Calculated properties

Calculations on TlAgZrSeS2 [P21/m] with r²SCAN yield a shortest Ag–S distance of 2.49 Å, a shortest Zr–S distance of 2.59 Å, a shortest Zr–Se distance of 2.66 Å and a shortest Tl–S distance of 3.21 Å. Calculations on orthorhombic BaMn2N3 [Cmcm, No. 63] with r²SCAN yield a C44 of 5.2 GPa, a C55 of 7.9 GPa and a C66 of 20.1 GPa. Calculations on orthorhombic Ti4Ta2Ge5 [Ibam, No. 72] with r²SCAN yield a L* of 77, a CIELAB a* of -2, a CIELAB b* (+ yellow, − blue) of 5 and a CIELAB chroma of 5. Calculations on tetragonal ZnGa2Sn2 [P4/mbm, No. 127] with r²SCAN yield a formation energy per atom of 0.18 eV/atom. Calculations on LuCuS2 [P3m1] with r²SCAN yield an EFG Vzz (Lu) of 3.46 ×10²¹ V/m², an asymmetry parameter of the electric field gradient at Lu of 0.00, an absolute value of the nuclear quadrupole coupling constant of lutetium of 292 MHz, a highest ν_NQR(Lu) of 62.6 MHz, an EFG Vzz (Cu) of -1.60 ×10²¹ V/m² and an asymmetry parameter of the electric field gradient at Cu of 0.00. Calculations on orthorhombic Y2PtAg [Amm2, No. 38] with r²SCAN yield a volume of 23.2 Å^3/atom. Calculations on orthorhombic CaAlSn [Pnma, No. 62] with r²SCAN yield a formation energy per atom of -0.43 eV/atom. With r2SCAN+rVV10 shifted to the HSE06 gap, we obtain for rhombohedral BiNpCl6 [R-3, No. 148] a long-wavelength index of refraction of 2.00, an electronic contribution to the dielectric constant of 3.99, a 589 nm refractive index of 2.09, a Δn(λ → ∞) of 0.045, an optical birefringence at 589 nm of 0.068 and an Abbe value of 12. Calculations on tetragonal V3Au2 [I4/mmm, No. 139] with r²SCAN yield a n(V 3d) per atom summed over filled states of 3.9, an EF-referenced center of mass of the occupied V 3d partial DOS of -1.80 eV, a n(Au 5d) per atom summed over filled states of 9.6 and an EF-referenced center of mass of the occupied Au 5d partial DOS of -5.02 eV. Calculations on ScPd5Se [P4/mmm] with r²SCAN yield a 400–700 nm absorption cross section per volume of a sphere in water in the small-particle limit of 15 μm²/μm³ and a 700–1350 nm absorption cross section per volume of a sphere in water in the small-particle limit of 3.2 μm²/μm³. With r2SCAN+rVV10, we obtain for monoclinic CaLa2ZrAs4 [P2/m, No. 10] a n(As 4p) per atom summed over filled states of 4.0 and an EF-referenced center of mass of the occupied As 4p partial DOS of -1.93 eV. With r²SCAN, we obtain for monoclinic LaNiN3 [C2/m, No. 12] an absolute value of the nuclear quadrupole coupling constant of nickel of 42.0 MHz and a highest ν_NQR(Ni) of 22.3 MHz.